Calculated properties

Task: estimate the PET-OMat-S (machine-learned potential) result for BiFe2AlO6 (space group R3, no. 146).
Answer: frequency of the lowest Γ-point optical mode (negative values denote imaginary frequencies) 113.8 1/cm